PET-MAD-S 1.6 (machine-learned potential) gives orthorhombic GaBO2S [Ima2] (+3.6% shear strain between [010] and [001]) a ΔE vs. the undeformed cell of 1.408 meV atom⁻¹ and a shear stress of 0.911 GPa. EAM (force field) gives FeCoPtNi5 [P4/mmm] (+1.2% uniaxial strain along [110]) a ΔE vs. the undeformed cell of 0.778 meV atom⁻¹ and a uniaxial stress (tension positive) of 1.783 GPa.